Computed values

At the r²SCAN+rVV10 level, a free-standing (001) film of 6 cation layers cut from polar orthorhombic (Pca21) HfO2 (polar axis c, 1×2 cell, with 2 × (OH⁻ added on the positive face and H⁺ added on the negative face), doped with 1 Nb for Hf and 1 N for O per 52 Å² cell, dopants in the outermost cation layer at the polarization's positive face) (remark: not checked against measurements; includes a lasting rearrangement of the host) shows a solution energy (taking up monoclinic NbON and giving off monoclinic HfO2) of -0.679 eV per Nb.